First-principles data

According to HSE06, ScNbCo4 [#216] (-1% biaxial strain in the (110) plane) has an electronic density of states near the Fermi level (within about 0.2 eV) of 0.666 states/eV per atom, a ΔE vs. the undeformed cell of 2.563 meV per atom and an average in-plane stress (σ_xx + σ_yy)/2 (tensile > 0) of -3.348 GPa.
At the HSE06 level, Ba2ScZrO6 [#225] shows an electronic density of states near the Fermi level (within about 0.2 eV) of 0.502 states/eV per atom.
At the r²SCAN+D3(BJ) level, Mg3HgO4 [Pmm2] shows an electronic density of states near the Fermi level (within about 0.2 eV) of 0.016 states/eV per atom.
At the vdW-DF-C09 level, WMo2 [P4/mmm] (on the lattice of TaMo2) shows an electronic density of states near the Fermi level (within about 0.2 eV) of 0.554 states/eV per atom.
According to r²SCAN+rVV10, SrNiGe2 [#166] has an electronic density of states near the Fermi level (within about 0.2 eV) of 0.309 states/eV per atom and a Fermi-surface average of v_F of 6.984 10⁵ m/s.
At the r2SCAN level, Ca2Pd2Si [#71] (on the lattice of La2Pd2Si) (remark: doubtful) shows an electronic density of states near the Fermi level (within about 0.2 eV) of 0.508 states/eV per atom.
At the HLE17 level, RuNi8 [I4/mmm] shows an electronic density of states near the Fermi level (within about 0.2 eV) of 1.006 states/eV per atom, a near-E_F spin polarization of -76.41 % and a highest spin magnetic moment among all atomic sites of 1.926 μ_B.
At the HSE06 level, Zr2AgGa [Pmm2] shows an electronic density of states near the Fermi level (within about 0.2 eV) of 0.454 states/eV per atom and a Fermi-surface average of v_F of 4.459 10⁵ m/s.
According to r2SCAN, VPt [P4/mmm] (remark: doubtful: the average over energy may be far from the value at the Fermi level itself, and can even change the other way) has an electronic density of states near the Fermi level (within about 0.2 eV) of 0.621 states/eV per atom.
According to r2SCAN, ZrNbN2 [Pmma] (on the lattice of TaNbN2) has an electronic density of states near the Fermi level (within about 0.2 eV) of 0.364 states/eV per atom.
According to PBEsol, gamma-MoC [P-6m2] (-1% biaxial strain in the (0001) plane) has an electronic density of states near the Fermi level (within about 0.2 eV) of 0.208 states/eV per atom, a Fermi-surface average of v_F of 5.724 10⁵ m/s, a ΔE vs. the undeformed cell of 5.163 meV per atom and an average in-plane stress (σ_xx + σ_yy)/2 (tensile > 0) of -8.377 GPa.
According to LDA, WV2S2Se4 [#8] has an electronic density of states near the Fermi level (within about 0.2 eV) of 0.634 states/eV per atom and a highest spin magnetic moment among all atomic sites of 0.000 μ_B.